First-principles data

formula, symmetry, case, theory, remark, result
Sn₇Ge₂Si₅, R3m, -, rev-vdW-DF2, -, electronic DOS in a window of about ±0.4 eV centered on the Fermi energy 0.097 states/eV per atom
VAu, P4/nmm, "neutral missing gold atom, V-rich limit, 32-atom supercell", r²SCAN, -, E_form 1.39 eV
Hf₄GaN₂, P2₁/m, "neutral nitrogen on the gallium site, 28-site supercell, all Δμ = 0 relative to the elemental phases", GGA-PBEsol, doubtful: it relaxed to a cell whose proportions differ from the given one's by over 8%, E_form -1.04 eV
ordered CdS₀.₇₅Te₀.₂₅, Cm, "(010) face, 6.4 Å slab", r²SCAN+rVV10, -, electron affinity 3.81 eV
CaMgCu, P-62m, -, r²SCAN+D3(BJ)-ATM, -, electronic DOS in a window of about ±0.2 eV centered on the Fermi energy 0.568 states/eV per atom
ScHfRhZn, P4mm, "(110) surface, 4.6 Å film", optPBE-vdW, doubtful: it includes the strain energy of another functional's geometry, surface energy 1.52 J/m^2
TiAuAl, -, "thin (11-20)-oriented layer, ~11 Å thick, outermost Al replaced by In", HISS, -, WF 4.59 eV
B2 VRu, Pm-3m, "chromium-for-vanadium substitution, substitution level 1/16", PET-OMat-S (machine-learned potential), -, energy of substitution 0.51 eV